{"compound": "4H-silicon carbide", "system": "tungsten interstitial (Wᵢ), in the growth that favours it most, with chemical potentials relative to the elements of -0.15 eV for W", "method": "r2SCAN with HSE06 band edges", "remark": "a lower state may be missing; not checked against measurements", "formation energy (charge +2, Fermi level at VBM) [eV]": 6.96, "formation energy (charge +1, Fermi level at VBM) [eV]": 8.33, "formation energy (charge 0, Fermi level at VBM) [eV]": 10.36, "formation energy (charge -1, Fermi level at VBM) [eV]": 13.63, "formation energy (charge -2, Fermi level at VBM) [eV]": 16.87, "E_form (EF at midgap) [eV]": 9.90}